DFT results

Crystal; Symmetry; Theory; Result
BaSr4Ca2; C2/m; r2SCAN; "Drude plasma frequency 0.73 eV; square root of the mean-square Fermi velocity 1.72 ×10⁵ m/s; figure of merit ρ0λ 173 ×10⁻¹⁶ Ω m²; smallest intraband plasma frequency 0.51 eV; largest principal value of ωp 0.83 eV; product of bulk resistivity and mean free path (ρ0λ) along the optimal axis 135 ×10⁻¹⁶ Ω m²"
Ba₅AgIn₂; I4/mcm; r2SCAN; "Drude plasma frequency 1.69 eV; square root of the mean-square Fermi velocity 2.29 ×10⁵ m/s; figure of merit ρ0λ 42.0 ×10⁻¹⁶ Ω m²; smallest intraband plasma frequency 1.39 eV; largest principal value of ωp 1.82 eV; product of bulk resistivity and mean free path (ρ0λ) along the optimal axis 37.6 ×10⁻¹⁶ Ω m²"
Ba₇LaRh₃; R3m; r²SCAN+rVV10; "Drude plasma frequency 2.39 eV; square root of the mean-square Fermi velocity 4.18 ×10⁵ m/s; figure of merit ρ0λ 37.0 ×10⁻¹⁶ Ω m²; smallest intraband plasma frequency 2.39 eV; largest principal value of ωp 2.41 eV; product of bulk resistivity and mean free path (ρ0λ) along the optimal axis 35.9 ×10⁻¹⁶ Ω m²"
MgHfIrIn; P4mm; r2SCAN; "Drude plasma frequency 1.99 eV; square root of the mean-square Fermi velocity 3.90 ×10⁵ m/s; figure of merit ρ0λ 57.9 ×10⁻¹⁶ Ω m²; smallest intraband plasma frequency 1.66 eV; largest principal value of ωp 2.53 eV; product of bulk resistivity and mean free path (ρ0λ) along the optimal axis 44.4 ×10⁻¹⁶ Ω m²"
RuVSe4; P1; r²SCAN+rVV10; "Drude plasma frequency 0.90 eV; square root of the mean-square Fermi velocity 2.07 ×10⁵ m/s; figure of merit ρ0λ 132 ×10⁻¹⁶ Ω m²; smallest intraband plasma frequency 0.74 eV; largest principal value of ωp 1.04 eV; product of bulk resistivity and mean free path (ρ0λ) along the optimal axis 102 ×10⁻¹⁶ Ω m²"
Sr₇Ca₂; P-31m; r2SCAN; "Drude plasma frequency 0.86 eV; square root of the mean-square Fermi velocity 2.07 ×10⁵ m/s; figure of merit ρ0λ 158 ×10⁻¹⁶ Ω m²; smallest intraband plasma frequency 0.83 eV; largest principal value of ωp 0.87 eV; product of bulk resistivity and mean free path (ρ0λ) along the optimal axis 153 ×10⁻¹⁶ Ω m²"
Sr₃Mg₂; R-3c; r2SCAN; "Drude plasma frequency 2.72 eV; square root of the mean-square Fermi velocity 3.83 ×10⁵ m/s; figure of merit ρ0λ 29.5 ×10⁻¹⁶ Ω m²; smallest intraband plasma frequency 2.22 eV; largest principal value of ωp 3.52 eV; product of bulk resistivity and mean free path (ρ0λ) along the optimal axis 20.0 ×10⁻¹⁶ Ω m²"
Ba₂ZnGa; R3m; r²SCAN+rVV10; "Drude plasma frequency 1.22 eV; square root of the mean-square Fermi velocity 1.95 ×10⁵ m/s; figure of merit ρ0λ 77.5 ×10⁻¹⁶ Ω m²; smallest intraband plasma frequency 0.67 eV; largest principal value of ωp 1.41 eV; product of bulk resistivity and mean free path (ρ0λ) along the optimal axis 59.8 ×10⁻¹⁶ Ω m²"
Cs₂RbO; C2/m; r²SCAN+rVV10; "Drude plasma frequency 0.26 eV; square root of the mean-square Fermi velocity 1.78 ×10⁵ m/s; smallest intraband plasma frequency 0.18 eV; largest principal value of ωp 0.32 eV"